Task: estimate the r²SCAN+rVV10 result for orthorhombic B4 Ir1 Re1 (Pmm2).
Answer: atomic volume 9 Å3/atom